Simulation summary

According to DFT-r2SCAN, orthorhombic Bi2La (Cmce, #64) has a formation energy of -0.86 eV/atom.
At the r²SCAN+U level, triclinic V3SnO8 (P1, #1) shows a volumetric mass density of 5.34 g/cm3 and a formation energy with respect to competing phases of 32 meV per atom.
According to AMSET (r²SCAN's bands fitted to HSE06's, with spin-orbit coupling), corundum-type gallium(III) oxide (temperature: 300, bands: hse06, carriers: electrons, doping: 19) has an n-type carrier mobility at 300 K computed with AMSET of 340 cm² V⁻¹ s⁻¹, an AMSET-calculated n-type mobility at 300 K along the axis with the second-highest mobility of 347 cm² V⁻¹ s⁻¹, a fraction of electron scattering due to polar phonons in the pure crystal at 300 K of 93 %, an intrinsic electron–polar-phonon scattering rate at 300 K of 18.3 per ps, an electron drift mobility μ computed using AMSET at a carrier density of 10¹⁹ cm⁻³ and 300 K of 203 cm² V⁻¹ s⁻¹ and an electrical conductivity at an electron concentration of 10¹⁹ cm⁻³ and 300 K (AMSET) of 325 S/cm. Measurements on Ga2O3 (α (corundum), R-3c) find an electron mobility of 65 cm²/(V s) (Sn-doped, 1e17-1e20 cm-3, Mist-CVD film).
At the DFT-r2SCAN level, cubic Tl2AlHfAs3O12 (P2_13, #198) shows a formation energy of -1.97 eV/atom.
At the r²SCAN+rVV10 level, monoclinic Mo3Bi2Te3 (C2/m, #12) shows a formation energy of -0.17 eV/atom.
At the DFT-r2SCAN level, Si2Te3 (C2/m) shows a formation energy of -0.10 eV/atom. In experiments on Si2Te3 (P-31c), the formation enthalpy is -18.3 kcal/mol (mass spectrometry of vapour).
At the r²SCAN+rVV10 level, rhombohedral PbBa2SbO6 (R-3, #148) shows a total magnetic moment per atom of 0.00 μB per atom.
According to DFT-r2SCAN, Nb2O3N (Imm2) has a total magnetic moment per atom of 0.00 μB per atom.
According to r²SCAN+rVV10, cubic AgTi3 (Pm-3m, #221) has a total magnetic moment per atom of 0.84 μB per atom.
At the Boltzmann equation in r²SCAN level, rutile hafnia (temperature: 300, grain: 20) shows an isotropic average of the lattice thermal conductivity tensor at 300 K (Boltzmann transport, r2SCAN meta-GGA) of 26.39 W/m-K, a lowest principal lattice thermal conductivity at 300 K from the phonon Boltzmann equation with r2SCAN force constants of 22.34 W/m-K, a κ_L,max/κ_L,min at 300 K (r2SCAN, BTE) of 1.54, a mean relative phonon linewidth at 300 K (BTE, r2SCAN) of 1.42 %, a r2SCAN BTE coherent share of κ_lat at 300 K of 0.80 % and an average lattice thermal conductivity at 300 K for a grain size of 20 nm (r2SCAN) of 8.9 W/m-K. In the lab, HfO2 (phase not stated) shows a thermal conductivity of 1.1 W/(m K) (298 K).
At the Boltzmann equation in PET-MAD, on a structure that the potential relaxed and DFT didn't level, tetragonal AlBeZnLiS4 (I-4, #82) (temperature: 300) shows a wave-like tunneling fraction of κ_L at 300 K from the Boltzmann transport equation with a machine learning potential of 0.46 %, a fraction of the scattering of heat-carrying phonons arising from four-phonon (4ph) processes at 300 K in a Boltzmann transport calculation with a machine learning interatomic potential (MLIP) of 7.9 %, a mean free path above which phonons carry half of the heat at 300 K (Boltzmann transport, machine-learned potential) of 218.1 nm, a phonon thermal conductivity along a at 300 K from the BTE with MLIP force constants of 18.25 W/m-K, a bb component of the lattice thermal conductivity tensor at 300 K (BTE with MLIP force constants) of 18.25 W/m-K and a c-axis κ_lat at 300 K from Boltzmann transport with a machine-learned force field of 16.25 W/m-K.
According to r²SCAN+U, tetragonal MnCoO2 (I-42d, #122) has a bulk modulus B of 131 GPa.
At the r²SCAN+U, with HSE06's ε∞ level, monoclinic Sn2Ti5Cu7Na14O28 (C2/m, #12) shows a static ε_r of 18.6.
According to DFT-r2SCAN, orthorhombic CoAsO4 (010) (Cmmm, #65) (no spin) has a VBM depth below vacuum of 6.82 eV.
At the DFT-HSE06 level, tetragonal BeLiAs (P4/nmm, #129) shows a calculated band-gap energy of 1.58 eV.
At the DFT-r2SCAN level, cubic BiBaK (211) (F-43m, #216) shows a γ_surf of 0.44 J m-2.
According to r²SCAN+rVV10, monoclinic Ga4Cd3HgAs4S4 (Pm, #6) has a shear modulus G of 30 GPa and a tensile modulus of 78 GPa.
At the r²SCAN+rVV10 level, Ga8Bi3Sb5 (Pm) shows a total magnetic moment per atom of 0.00 μB per atom.
According to DFT-r2SCAN, the (211) surface of Fe3Si (Pm-3n) has an electron work function of 4.28 eV.
According to r²SCAN+rVV10, tetragonal AlNaTe2 (I-42d, #122) has a volume per atom of 33.1 Å³ per atom.
At the r²SCAN+U level, orthorhombic NiCs5O4 (Pbca, #61) shows a volume per atom of 26.6 Å³ per atom.
According to r²SCAN+rVV10, trigonal CuTbTe2 (P3m1, #156) has a volumetric mass density of 7.15 g/cm3 and a formation energy with respect to competing phases of 26 meV per atom.
According to DFT-r2SCAN, LuBeCrO4 (Pnma) has a bulk modulus B of 193 GPa.
At the r²SCAN+rVV10 level, rhombohedral AlInLiGeSb (R3m, #160) shows a volumetric mass density of 4.70 g/cm3, a formation energy with respect to competing phases of 25 meV per atom and an atomisation energy per atom of 3.24 eV/atom.